First-principles data

## fcc Al symmetric tilt Σ5 (310)/[001] GB with Zn solute, Al substitutional site, 1.3 Å off the boundary plane, 1 solute/1.01 nm²
r2SCAN results
remark: this method missed its lab check
segregation energy from a substitutional site in bulk Al (negative if bound): -0.19 eV